We ran HSE06 on the (100) face of TiFe2Al5 (I4/mmm, #139) (t_film = 9.8 Å) (remark: doubtful: it includes the strain energy of another functional's geometry) and found that its surface formation energy is 1.66 J/m2.
When a film with its surfaces parallel to the (110) planes of ScPtSn (thickness t ≈ 9 Å) is calculated with HSE06, the density of electronic states g(E) within roughly 0.2 eV on either side of the Fermi level is 0.433 states/eV per atom.
We ran TASK on a sheet of Sn2SSe3 (Cm) (2 layers) (remark: doubtful) and found that its conduction band minimum below the vacuum level is 4.83 eV.
We ran PBEsol on a neutral Pd-site vacancy (11-fold site) in PtPdSi (Cm, #8) (calculated in a cell of 27 atoms) and found that its mean outward relaxation of the nearest neighbours around the defect is -0.005 angstrom and its maximum host-atom displacement is 0.137 angstrom.
We ran DD-r2SCANH on a neutral Hg-on-Na antisite in Na2HgBr4 (Cmmm, #65) (calculated in a cell of 28 atoms) and found that its calculated HOMO-LUMO gap is 1.941 eV, its total magnetic moment per cell is 1 μ_B and its largest atomic spin magnetic moment is 0.500 μ_B.
When Ba6MoWO12 (R-3, #148) is calculated with r2SCAN (remark: doubtful), the mh* (harmonic average over directions) is 4.028 m_e.
When Sr4IrRuO8 (Cmmm, #65) is calculated with HSE06 (remark: doubtful: it includes the strain energy of another functional's geometry), the ΔHf is -2.09 eV per atom.
We ran PBEsol on an Y atom occupying a Ta lattice site (7-fold site) in Ta3B4 (Immm, #71) (1/15 substitution) and found that its energy of substitution is 1.67 eV.